According to DFT (PBEsol), CuVO3 (space group Im-3) (-3% biaxial strain in the (001) plane) has a volume per atom of 9 Å³ per atom.

According to MACE-MPA-0 (machine-learned potential), CrHf6Sn2 (space group P-62m, No. 189) has a bulk modulus K of 103 GPa.